According to r2SCAN, vanadium at the Ge position in α-germanium(II) telluride (1 in 16) has a unit-cell edge length a of 4.178 Å, a cell parameter along the c axis of 11.02 Å, an avg. dopant–NN distance (6 neighbors) of 2.939 Å and a ΔV_atom/V_atom of -1.136 %.